DFT results

Li10O10PbSi2 [C2/m, monoclinic] was studied in r2SCAN, where its electron effective mass m* equals 1.40 m_0.
Within r²SCAN+rVV10, AsH7Si7 [P1, triclinic] is found to have an electron effective mass m* of 0.49 m_0.
Within r²SCAN+U, CdNiO2 [Fd-3m] is found to have an electron effective mass m* of 0.23 m_0.
S4SnSr3 [R3m, rhombohedral] was studied in r2SCAN, where its electron effective mass m* equals 0.47 m_0.